Calculated properties

* AgCoTe<sub>4</sub> (space group P2<sub>1</sub>/c), (010) surface: r2SCAN+rVV10 γ<sub>surf</sub> 0.47 J/m²
* Zr<sub>7</sub>C<sub>3</sub>Se<sub>6</sub> (space group C2/m): r2SCAN energy relative to competing phases 36 meV/atom, DOS at E<sub>F</sub> 0.26 per eV per atom
* BiCuS<sub>2</sub> (space group P3m1), (0001) surface: r2SCAN (remark: may be polar) γ<sub>surf</sub> 0.29 J/m²
* Co<sub>3</sub>NiPt<sub>4</sub> (space group P4mm), (111) surface: r2SCAN γ<sub>surf</sub> 2.04 J/m²